Formula & System & Method & Remark & G(reactant complex) − G(separated reactants) at 25 °C [kJ/mol] & Gibbs free energy difference ΔG at 25 °C of transition state 1 (Si-F formation accompanied by H transfer) with respect to the sum of the isolated reactants [kJ/mol] & ΔG of the first intermediate (adduct) vs. separated reactants at 25 °C [kJ/mol] & Gibbs free energy of the second transition state (H transfer) relative to the separated reactants at 25 °C [kJ/mol] & Gibbs free energy of the second intermediate (adduct) relative to the separated reactants at 25 °C [kJ/mol] & Gibbs free energy of TS3 (Si-O bond formation) relative to the separated reactants at 25 °C [kJ/mol] \\
\hline
the aqueous cleavage of the Si-N bond of SiF3-NHSiH3 (a cluster model of silicon nitride) by HF & 6 further explicit waters, etchant at 1 mol/L, associative path & ωB97M-V/C-PCM//B3LYP-D4 & this method missed its lab check & 44.1 & 48.9 & 2.9 & 6.5 & -18.2 & 4.6 \\